Calculated properties

MoPt2Cu (Cmmm)
functional: r²SCAN
calculated energy band gap: 0.00 eV

Cs2 F4 O2 Te1 (C2/m)
functional: r²SCAN
calculated energy band gap: 3.93 eV